DFT results

Crystal & Space group & System & Functional & Remark & Common logarithm of the permeability coefficient in atoms per metre per second at 100 °C & Common logarithm of the permeability coefficient in atoms per metre per second at 400 °C & Common logarithm of the permeability coefficient in atoms per metre per second at 800 °C \\
\hline
cubic OsAl & Pm-3m & interstitial N diffusion, in 1 bar NH3 + 1 bar H2, dilute limit assumed, compound phases excluded & r2SCAN + harmonic transition-state theory & not checked against measurements & -24.6 & -2.8 & 7.5 \\
cubic tantalum metal & Im-3m & interstitial F diffusion, in 1 bar HF + 1 bar H2, dilute limit assumed, compound phases excluded & PBEsol + harmonic transition-state theory on rescaled r2SCAN geometries and vibrations & not checked against measurements & -8.2 & 3.3 & 8.8 \\
cubic gold & Fm-3m & interstitial H diffusion, H2 pressure of 1 bar, dilute-solution approximation, neglecting tunneling and compound formation & RPBE + harmonic transition-state theory on rescaled r2SCAN geometries and vibrations & the same calculation in r2SCAN missed its lab check on activation energies & 4.4 & 11.1 & 14.3 \\
orthorhombic nickel monosilicide & Pnma & interstitial Cl diffusion, in its stable configuration Cl displaces Si and occupies its site, along [010], where diffusion is fastest, Cl2 pressure of 1 bar, dilute limit assumed, compound formation neglected & r2SCAN+rVV10 + harmonic transition-state theory on rescaled r2SCAN geometries and vibrations & not checked against measurements; the small cell strains the interstitial, raising its energy; the small cell strains the saddle, raising its energy; one saddle of the network is mostly a move of host atoms, with an assumed prefactor; an unconverged hop may be higher; a lower path may have been missed; reaching this path from the most stable site may cost more & -66.6 & -28.9 & -11.4 \\